With PBE+D3(BJ), we obtain for a sheet of 3R-MoSSe (R3m) (1 layer) (remark: doubtful) an ionization potential (IP) of 6.01 eV.

With DFT (LDA), we obtain for a 2D form of BiSbTe3 (No. 160) (1-layer slab) an ionization potential (IP) of 5.27 eV.

Calculations on the (10-10) facet of InGaAl2O6 (No. 164) (t_film = 11.0 Å) with HSE06@PBE yield an ionization potential (IP) of 7.18 eV.

Calculations on the (100) facet of Ga2BAsSb2 (No. 44) (t_film = 7.9 Å) with PBE+D3(BJ) yield an ionization potential (IP) of 4.37 eV.

With r2SCAN+D3(BJ), we obtain for a 2D form of SnHgSe2 (No. 8) (4L) (remark: doubtful) an ionization potential (IP) of 5.64 eV.

With DFT-HSE06, we obtain for a sheet of 2H-WSSe (P63mc) (4 layers) (remark: doubtful: the run may have ended in a false, metastable or unconverged electronic or spin state) an ionization potential (IP) of 5.76 eV.

With DFT (LDA), we obtain for a 2D form of skippenite (Bi2Se2Te) (3L) an ionization potential (IP) of 5.60 eV.

With HSE06@PBE, we obtain for a 2D form of ordered AlTe0.5Se0.5 (No. 160) (1-layer slab) (remark: doubtful) an ionization potential (IP) of 5.57 eV.

With WC, we obtain for the (110) facet of ordered Hf0.5Zr0.5O2 (No. 88) (t_film = 7.1 Å) an ionization potential (IP) of 5.77 eV.

Calculations on a sheet of 1T-HfSe2 (P-3m1) (4 layers) with PBE0@PBE yield an ionization potential (IP) of 6.25 eV.

With LDA+U, we obtain for the (11-20) surface of geikielite (MgTiO3) (R-3) (5.1 Å film) an ionization potential (IP) of 6.94 eV.

With DFT-PBE, we obtain for the (100) facet of orthorhombic LaScO3 (No. 62) (t_film = 8.6 Å) an ionization potential (IP) of 5.53 eV.

With DFT-r2SCAN, we obtain for the (110) facet of cubic KBH4 (No. 216) (t_film = 9.4 Å) an ionization potential (IP) of 6.82 eV.

Calculations on a (110) film of InN (about 11 Å thick) with DFT-PBE yield an ionization potential (IP) of 5.22 eV.

With HSE06@PBE, we obtain for the (001) facet of ordered Ge0.5Si0.5O2 (No. 14) (t_film = 4.7 Å) an ionization potential (IP) of 9.53 eV.

Calculations on the (0001) facet of rhombohedral Bi (t_film = 3.9 Å) with DFT-r2SCAN yield an ionization potential (IP) of 4.83 eV.

Calculations on the (11-20) facet of ordered Ga0.75Al0.25N (No. 156) (t_film = 7.9 Å) with HSE06@PBE yield an ionization potential (IP) of 6.63 eV.

With rSCAN, we obtain for the (111) facet of vacancy-ordered double perovskite Rb2SnCl6 (t_film = 17.5 Å) an ionization potential (IP) of 7.26 eV.

With r2SCAN+rVV10, we obtain for the (001) facet of NiNbO4 (No. 13) (t_film = 9.9 Å) an ionization potential (IP) of 7.57 eV.

Calculations on the (110) facet of CdO (No. 216) (t_film = 7.3 Å) with r2SCAN+D4 yield an ionization potential (IP) of 5.92 eV.

Calculations on a sheet of PbSn3O4 (Amm2) (2 layers) with optB86b-vdW (remark: doubtful) yield an ionization potential (IP) of 5.13 eV.

Calculations on the (010) surface of Sn2SiGe3 (Cm) (8.5 Å film, hydrogen-capped) with DFT-HSE06 yield an ionization potential (IP) of 5.00 eV.

Calculations on the (11-20) facet of InAlS3 (No. 161) (t_film = 12.7 Å) with HSE06+D3(BJ) yield an ionization potential (IP) of 7.03 eV.

With DFT-PBEsol, we obtain for the (010) facet of alpha-V2O5 (No. 59) (t_film = 5.8 Å) an ionization potential (IP) of 6.67 eV.